First-principles data

Mg3MnS4 (space group P-43m), (210) surface
functional: r2SCAN
E_surf: 0.90 J/m^2

CaLa2Te4 (100) surface (space group I-42d, No. 122)
functional: r2SCAN
E_surf: 0.50 J/m^2